Computed values

Calculations on a free-standing Hf0.5Zr0.5O2 slab (parent phase: tetragonal P42/nmc, orientation: (001), cation layers: 8) (indexed on a 3.6 × 3.6 × 5.2 Å cell, Hf and Zr in alternate planes, in-plane lattice relaxed, with areas as cut, bare) with r2SCAN+rVV10 (remark: not checked against measurements; the film left that phase as it relaxed, and what it became depends on the search) yield an average bond distance in metal layer 1 counting inward from the surface (mean of top and bottom) of 2.069 angstrom, an average bond distance in metal layer 2 counting inward from the surface (mean of top and bottom) of 2.120 angstrom, an average bond distance in metal layer 3 counting inward from the surface (mean of top and bottom) of 2.134 angstrom and an average bond distance in metal layer 4 counting inward from the surface (mean of top and bottom) of 2.133 angstrom.
With a mean-field microkinetic model on RPBE//rev-vdW-DF2 (worse than guessing on published processes), we obtain for thermal ALD of IrAl on Al/Ir-terminated IrAl(110) from Ir(EtCp)(cod), then Al(CH3CH(CH2)CH3)3 (doses: 10 Pa for 2 s then 100 Pa for 10 s, with 5 s purges, cod: 1,5-cyclooctadiene) (remark: this model missed its lab check; the model has no sink for the precursor's carbon, so any that stays limits growth; no growth of IrAl; that may be false, as this functional puts deposition too far uphill) a net Al gain per ALD cycle at a substrate temperature of 100 °C of 0.00 atoms/nm², a net Ir gain per ALD cycle at a substrate temperature of 100 °C of 0.00 atoms/nm², a net Al gain per ALD cycle at a substrate temperature of 200 °C of 0.00 atoms/nm², a net Ir gain per ALD cycle at a substrate temperature of 200 °C of 0.00 atoms/nm², a net Al gain per ALD cycle at a substrate temperature of 300 °C of 0.00 atoms/nm² and a net Ir gain per ALD cycle at a substrate temperature of 300 °C of 0.00 atoms/nm².